When Ge3ZrSn2O9 [Cmmm] is calculated with r2SCAN+rVV10 (remark: doubtful: it includes the strain energy of another functional's geometry), the formation energy from the elements is -1.65 eV/atom.